First-principles data

compound  space group  system  theory  remark  result  experiment
LiZnP  F-43m  (110) surface, 14.2 Å film  DFT-PBE  -  ionisation energy 4.1 eV  -
ordered Zr₀.₅Ti₀.₅Si  #11  (100) surface, 5.1 Å film  DFT-PBEsol  -  electronic density of states near the Fermi level (within about 0.2 eV) 0.678 states/eV per atom  -
HfFeSi (hafnium iron silicide)  #62  (010) surface, 7.9 Å film  DFT-PBEsol  doubtful  avg. NN distance r_NN 2.387 Å; vertical distance between the film's topmost and bottommost nuclei 6.172 Å; closest atom–atom distance 2.270 Å  -
MnPd2  Pnma  neutral Pd vacancy (site 1 of 2), 24-atom cell, Mn-rich  DFT (r2SCAN)  -  defect formation energy 1.0 eV  -
Al₃P₂As  #44  -  SevenNet-0 (machine-learned potential)  -  compression modulus 85 GPa  -
wollastonite (CaSiO₃)  #2  point defect B_Si (site 2 of 3), 1 in 6  DFT-PBEsol  -  substitution energy E_sub 3.8 eV  -
Zn2SeTe  P3m1  -  TPSS  -  hole effective mass (harmonic mean over directions) 0.234 m_0  -
ZrTiPt₂Te₈ (zirconium titanium platinum telluride)  #10  -  rev-vdW-DF2  -  ΔE_f -0.6 eV/atom  -
ZrSe₃ (zirconium selenide)  #11  -  r2SCAN+rVV10  -  electronic density of states near the Fermi level (within about 0.4 eV) 0.092 states/eV per atom  -
intermetallic W₃Ag  #221  (111) surface, 6.9 Å film  EAM (force field)  -  specific surface energy 1.8 J m-2  -
BaHfSbBi  #160  (112̄0) surface, 4.4 Å film  optB88-vdW  -  CBM depth below vacuum 3.4 eV  -
Sc3AlN4  C2/m  (010) surface, 6.2 Å film  HSE03  -  ionisation energy 3.9 eV  -
chalcopyrite AgGaS2  I-42d  (110) surface, 6.0 Å film  DFT (LDA)  -  calculated VBM–CBM gap 1.8 eV  bulk AgGaS2 (I-42d): band gap = 2.64 eV (300 K, direct, absorption)
In2SbBi  -  (11-20) film, about 7 Å thick ({110} on the underlying cubic axes), with As for the outermost Bi  rSCAN  -  ionisation energy 5.0 eV  -
zinc-blende AlAs  F-43m  Cd substituting for Al, 1 in 27  DFT (r2SCAN)  doubtful  total spin magnetic moment of the cell 0.248 Bohr magnetons; max. atomic spin moment m_s 0.017 Bohr magnetons  -
BaSrZrTiO₆  #47  -  PBE+U  -  hole effective mass (harmonic mean over directions) 1.264 m_0  -
monoclinic ZrO2  P21/c  (010) surface, 5.2 Å film  DFT-PBE  -  ionisation energy 3.8 eV  -
Li₂MgSi (lithium magnesium silicide)  #215  neutral point defect Si_Mg (next to 8 Li, 2 Mg and 4 Si), 32-atom cell, from the pure elements  PET-OMAD-S (machine-learned potential)  -  defect formation energy 1.4 eV  -
3C-SiC  #216  (110) surface, 7.7 Å film, hydrogen-capped  HSE06@PBE  -  calculated minimum direct energy gap 3.163 eV  bulk SiC (3C, F-43m): smallest direct gap = 6.0 eV (298 K)
demicheleite-(Br) (BiSBr)  -  point defect Sn_Bi, 1 in 8  PBE+D3(BJ)  -  substitution energy E_sub 0.7 eV  -
NbPS  #71  neutral point defect S_P, 30-atom cell, from the pure elements  PET-MAD-S 1.6 (machine-learned potential)  -  defect formation energy 0.1 eV  -
intermetallic LiMg₂Pt  #166  point defect Pd_Pt, under +2% of biaxial strain in the (111) plane, 25% Pd  revPBE  -  electronic density of states near the Fermi level (within about 0.4 eV) 0.372 states/eV per atom  -
Cd₂SiO₄  #55  -  HSE06+D4  -  calculated minimum direct energy gap 2.403 eV  -
Mg₂C₂O₃Se₃  #5  point defect F_O (3-fold site), 1 in 9  DFT-PBE  -  substitution energy E_sub 1.7 eV  -